First-principles data

We ran GGA-PBEsol on the (100) surface of Al₂In₃Sb₅ [Imm2] (6.8 Å thick film) and found that its surface energy is 0.53 J/m2.

We ran GGA-PBEsol on a neutral Mg monovacancy (next to 2 In and 10 Mg) in InMg₈ [I4/mmm] (27-site supercell) and found that its density of states within about 0.4 eV of the Fermi level is 0.436 states/eV per atom.